Calculated properties

m-Hf0.5Zr0.5O2 (110) slab in vacuum (P21/c, 8 cation layers), bare, with alternating planes of hafnium and zirconium | r2SCAN+rVV10 (remark: not checked against measurements) | average nearest-neighbour bond length in cation plane 7 starting from the higher-vacuum-level face: 2.129 Å | average nearest-neighbour bond length in cation plane 8 starting from the higher-vacuum-level face: 2.072 Å
a-Ga-Zn-O (cation ratio Ga:Zn = 5:1), Ga atom (bonded to 5 O; 3.46 Å from the defect) at an O vacancy holding two H (charge 0; as two H on metals; the missing O was bonded to 2 Ga and 2 Zn; nearest metals Zn at 1.8 Å, Ga at 2.0 Å, Ga at 2.1 Å, Zn at 2.3 Å and Ga at 3.3 Å) | HSE06 on r2SCAN geometries (remark: such values missed their lab check; a learned potential made the glass) | NQCC C_Q for Ga-71: -31.7 MHz
dissociation of CCCC* into CCC* and C* on Ni-terminated δ-Ni2Si(100) (lattice parameters b < a < c) | rev-vdW-DF2 | r‡(C–C), breaking bond: 2.09 Å | abs(ν_imag) at the TS, rigid slab: 319 cm-1 | net Bader charge on the adsorbate in the activated complex: -1.99 e | ZPE difference between transition state and initial state: -0.09 eV
MoO2I2* + B* → MoO2I* + BI* step on the (110) surface of Mo | harmonic transition-state theory on optB88-vdW//rev-vdW-DF2 (remark: the same calculation in rev-vdW-DF2 missed its lab check on barriers) | base-10 logarithm of the per-site forward rate constant in s⁻¹ at 200 °C and unit coverages: 1.9 | base-10 logarithm of the per-site forward rate constant in s⁻¹ at 300 °C and unit coverages: 3.8 | base-10 logarithm of the per-site forward rate constant in s⁻¹ at 400 °C and unit coverages: 5.2
polar orthorhombic (Pca21) ZrO2 with Ba on 3.12% of the cation sites and compensating vacancies on 1.56% of the O sites, clamped to the polar phase's (001) plane at +2% biaxial strain, in its own lowest orientation, one quasi-random Zr31BaO63 cell | r2SCAN+rVV10 (remark: not checked against measurements) | shortest pseudocubic lattice parameter: 5.010 Å | middle pseudocubic lattice parameter: 5.164 Å | longest pseudocubic lattice parameter: 5.397 Å
hydroxylated (001) face of monoclinic-phase HfO2 bearing 7.6 bridging OH groups per square nanometer, C atom (in C3H9Si; bonded to 3 H and Si; one of 3 alike) of the adsorbed product of the step O-H* + SiMe3(NMe2) → O-SiMe3* + HNMe2, θ = 0.95 nm⁻² | HSE06 ΔSCF on r2SCAN+rVV10 geometries (remark: its lab check passed, but had no case like this; the product may have lower forms) | binding energy Eb of the carbon 1s level with respect to the vacuum level of the surface without adsorbates (calibrated to one measured line): 289.03 eV
interface model of monoclinic HfO2(001) on a-SiO2, interstitial Hf (charge +2; 1.0 Å into the amorphous SiO2 from the interface; nearest its centre are Hf at 0.0 Å, O at 2.0 Å and O at 2.0 Å) in a stack | PBEsol on HSE06 geometries (remark: atoms' shifts narrowly missed their lab check; one small model of the interface; includes a wider rearrangement of the stack; atoms move off their sites) | change in initial-state Si 2p binding energy caused by the defect at one atom 3.1 Å from its centre: 1.27 eV | change in initial-state Hf 4f binding energy caused by the defect at one atom 3.3 Å from its centre: 0.36 eV | change in initial-state Si 2p binding energy caused by the defect at one atom 3.3 Å from its centre: -0.38 eV | change in initial-state Hf 4f binding energy caused by the defect at one atom 3.4 Å from its centre: 0.74 eV | change in initial-state O 1s binding energy caused by the defect at one atom 3.4 Å from its centre: 0.45 eV | change in initial-state Hf 4f binding energy caused by the defect at one atom 3.5 Å from its centre: 0.74 eV
a-WO3 surface (4.1 OH nm⁻²) representing the native oxide of tungsten, bis(ethylcyclopentadienyl)ruthenium adsorbed on a full inhibitor layer of butylphosphonic acid (bound by BuPO3H2 + OH* → PC4H10O3* + H2O; 1.4 per nm²), less one molecule per cell,, 1.46 nm² supercell, gas pressure 10 Pa | transition-state theory on optB88-vdW//r2SCAN+rVV10 (remark: not checked against measurements; one patch of a glass that a learned potential made; with estimated vibrations) | log10 θeq of the intact molecule at 250 °C, neglecting reactions: -0.1